DFT results

crystal; theory; remark; rate per path of descending the step by a hop (25 °C) [s⁻¹]; rate per path of descending the step by a hop (100 °C) [s⁻¹]; rate per path of descending the step by a hop (250 °C) [s⁻¹]; rate per path of descending the step by a hop (400 °C) [s⁻¹]
a single Al adatom at a close-packed step of Ir(100); transition-state theory on RPBE with r2SCAN+rVV10's prefactor; the same calculation in r2SCAN+rVV10 missed its lab check on barriers; 5e-09; 9.2e-05; 6.7; 3300